Formula	Symmetry	Functional	Remark	Mixing energy relative to AgTe3 and AgSe3 in the Im-3m structure [meV atom⁻¹]
AgTeSe2	I4/mmm	DFT-PBEsol	doubtful: the cell and its end members may not have kept one structure	-19.17
AgTe2Se	I4/mmm	DFT-PBE	doubtful: it includes the strain energy of another functional's geometry	-20.85